DFT results

compound & system & theory & remark & stable charge q between the valence and conduction band edges of a-InGaZnO$_{4}$ [e] \\
\hline
near-interfacial V_O defect with one S atom added, a-SiO$_{2}$ on a-InGaZnO$_{4}$, model #2 & 3.2 Å deep in a-InGaZnO$_{4}$, measured from interface 1 & HSE06 & one site in one model; shallow levels aren't counted & 0.00 \\
interstitial H near the interface of amorphous Al2O3 on amorphous InGaZnO4 & 5.2 Å into the amorphous Al2O3 from interface 2, bonded to 1 O at charge +1, bonded to 1 Al at charge -1 & TASK & one site in one model; shallow levels aren't counted & 1 \\
a-HfO$_{2}$/a-InGaZnO$_{4}$ interface with a nearby oxygen vacancy & distance to interface 1 = 5.7 Å, in a-HfO$_{2}$, Hf coordination number 3 & r2SCAN & one site in one model; shallow levels aren't counted; a lower structure may be missing & 2 \\